second transition state in the aqueous cleavage of the Mo-N bond of MoO2(OH)-NHMoO2OH (a cluster model of the oxidised surface of a nitride of Mo) by HO2⁻ (keeping its O-O bond), 3 further explicit waters, etchant at 1 mol/L, a path on which the metal first binds the new group; at this point: H transfer by B3LYP-D4/C-PCM → Mo(central)–N(leaving) bond length 2.154 Å, magnitude of the imaginary vibrational frequency 492 cm-1